Compound & Space group & Case & Method & Remark & Substitution energy [eV] \\
\hline
Ta$_{2}$LaBa$_{3}$O$_{9}$ & P$\bar{3}$m1, No. 164 & Ti incorporated on the Ta sublattice, substitution level 1/6 & r2SCAN+rVV10 & - & -1.66 \\
rock-salt ScN & Fm$\bar{3}$m, No. 225 & Ca incorporated on the Sc sublattice, substitution level 1/27 & r²SCAN & - & 3.68 \\
TiAl5 & C2/m & In substituting for Al (site 1 of 3), 1 in 30 & LDA & doubtful: it includes the strain energy of another functional's geometry & 0.70 \\
ordered Ge$_{0.6875}$Si$_{0.3125}$ & P1, No. 1 & As incorporated on the Ge sublattice (site 1 of 11), substitution level 1/44 & r²SCAN & doubtful & 0.63 \\
Ag$_{5}$Au$_{7}$ & C2/m, No. 12 & In incorporated on the Ag sublattice (next to 5 Ag and 7 Au), substitution level 1/15 & LDA & doubtful: it includes the strain energy of another functional's geometry & -0.51 \\
BiZn$_{2}$Y$_{5}$ & I4/mcm, No. 140 & Pd incorporated on the Zn sublattice, substitution level 1/8 & PET-OMat-S (machine-learned potential) & - & -1.07 \\
AlGaO$_{3}$ & Cm, No. 8 & Hg incorporated on the Ga sublattice (site 2 of 3), substitution level 1/9 & r2SCAN+rVV10 & - & 5.47 \\
W$_{7}$Nb & P4/mmm, No. 123 & Mo incorporated on the W sublattice (site 4 of 4), substitution level 1/28 & optB86b-vdW & doubtful: it includes the strain energy of another functional's geometry & -0.03 \\
Ni$_{4}$La$_{2}$GeP$_{3}$ & P$\bar{4}$m2, No. 115 & Si incorporated on the Ge sublattice, substitution level 1/4 & MACE-MPA-0 (machine-learned potential) & - & -0.32 \\
AuPd$_{2}$Cr & P4/mmm, No. 123 & Mo incorporated on the Cr sublattice, substitution level 1/8 & MACE-MPA-0 (machine-learned potential) & - & 0.69 \\
ordered In$_{0.4}$Ga$_{0.4}$Al$_{0.2}$As & I$\bar{4}$m2, No. 119 & Zn incorporated on the In sublattice, substitution level 1/6 & r2SCAN+rVV10 & - & 0.68 \\
inverse Heusler GaCoMn$_{2}$ & F$\bar{4}$3m, No. 216 & Cr incorporated on the Mn sublattice (next to 4 Co and 4 Mn), substitution level 1/16 & PBEsol & doubtful & 0.32 \\
ordered In$_{0.5}$Al$_{0.5}$P$_{0.5}$Sb$_{0.5}$ & P3m1, No. 156 & Bi incorporated on the Sb sublattice (next to 1 Al and 3 In), substitution level 1/18 & HSE06 & - & 0.60 \\
ordered Hf$_{0.5}$Ti$_{2.5}$N$_{2}$O$_{3}$ & Cm, No. 8 & vanadium incorporated on the Ti sublattice (site 2 of 5), substitution level 1/15 & PBEsol & - & 2.20 \\
PtS & P42/m & Ge substituting for S, 1 in 16 & rMS-RPBEl & doubtful: it includes the strain energy of another functional's geometry & 1.22 \\
L12 Cu$_{3}$Pt & - & Bi incorporated on the Cu sublattice, substitution level 1/24 & HSE06 & - & 0.17 \\
Cu2O3 & Fdd2 & Zn substituting for Cu, 1 in 12 & MACE-MPA-0 (machine-learned potential) & - & -0.89 \\
NiZnYGe$_{2}$ & I$\bar{4}$m2, No. 119 & Hf incorporated on the Y sublattice, substitution level 1/5 & MACE-MPA-0 (machine-learned potential) & - & 1.65 \\
ordered Hg$_{0.25}$Zn$_{0.75}$Te & R3m, No. 160 & Br incorporated on the Te sublattice (site 4 of 4), substitution level 1/16 & LDA & doubtful: it includes the strain energy of another functional's geometry & 0.44 \\
BaSb$_{3}$ & C2/m, No. 12 & Bi incorporated on the Sb sublattice (3-fold site), substitution level 1/24 & optB88-vdW & doubtful: it includes the strain energy of another functional's geometry & 0.10 \\
L12 Al$_{3}$Ti & - & Cd incorporated on the Ti sublattice, substitution level 1/8 & PBEsol & - & 2.59 \\
ZrTa2NbN4 & P4mm & Hf substituting for Zr, 1 in 4 & r²SCAN & doubtful & 0.02 \\
GaN & - & Co incorporated on the Ga sublattice, substitution level 1/18 & r2SCAN+rVV10 & doubtful: the run may have ended in a false, metastable or unconverged electronic or spin state & 2.92 \\
wurtzstannite ZnCu$_{2}$SiSe$_{4}$ & - & As incorporated on the Zn sublattice, substitution level 1/4 & r²SCAN & - & 2.98 \\